Calculations on a Sb_B center in cubic boron monoarsenide (F-43m) (1 × 10²⁰ cm⁻³ defects in the +1 charge state, 1 unpaired electron each, excluding scattering by free carriers) with PBEsol (partly with r2SCAN force constants) + T-matrix and Boltzmann transport (remark: the same calculation in r2SCAN missed its lab check on dopants that give free carriers; leaves out scattering by the defect's spin or reorientation; from a small supercell, whose images affect the defect strongly) yield an avg. phonon-defect scattering rate (ΔM only, f = 1.5 THz) of 0.72 ns⁻¹, an avg. phonon-defect scattering rate (ΔM only, f = 2 THz) of 3.1 ns⁻¹, an avg. phonon-defect scattering rate (ΔM only, f = 3 THz) of 53 ns⁻¹, an avg. phonon-defect scattering rate (ΔM only, f = 4 THz) of 95 ns⁻¹, an avg. phonon-defect scattering rate (ΔM only, f = 6 THz) of 32 ns⁻¹ and an avg. phonon-defect scattering rate (ΔM only, f = 8 THz) of 43 ns⁻¹.
Calculations on an Al_C center in 4H-carborundum (4H phase, 1×10²⁰ defects/cm³ on C h sites, +1 charge state, spin moment 2 μB each, excluding scattering by free carriers) with PBEsol (partly with r2SCAN force constants) + T-matrix and Boltzmann transport (remark: the same calculation in r2SCAN missed its lab check on dopants that give free carriers; leaves out scattering by the defect's spin or reorientation; from a small supercell, whose images affect the defect strongly; sensitive to a small gap between the defect's levels) yield an avg. phonon-defect scattering rate (ΔM only, f = 2 THz) of 0.024 ns⁻¹, an avg. phonon-defect scattering rate (ΔM only, f = 3 THz) of 0.13 ns⁻¹, an avg. phonon-defect scattering rate (ΔM only, f = 4 THz) of 0.45 ns⁻¹, an avg. phonon-defect scattering rate (ΔM only, f = 6 THz) of 3.3 ns⁻¹, an avg. phonon-defect scattering rate (ΔM only, f = 8 THz) of 18 ns⁻¹ and an avg. phonon-defect scattering rate (ΔM only, f = 12 THz) of 9.8 ns⁻¹.